First-principles data

Within r2SCAN meta-GGA, Al$_5$IrSr (No. 123) is found to have a N(E$_F$) of 0.28 per eV per atom. Within r²SCAN+rVV10 shifted to the HSE06 gap, PbC$_{12}$N$_4$H$_{10}$Cl$_2$ (No. 2) is found to have a n(0) of 1.90, an optical dielectric constant of 3.61, a real part of the complex refractive index at 589 nm of 2.00, a Δn (long-wavelength limit) of 0.524, an optical birefringence at 589 nm of 0.674 and a V$_d$ of 9.8. CdKRbF$_4$ (No. 107) was studied in r2SCAN meta-GGA, where its m* of holes parallel to the (001) plane equals 0.94 m_0. CaCuN (P42/mmc) was studied in r2SCAN meta-GGA, where its m* of holes parallel to the (001) plane equals 1.0 m_0.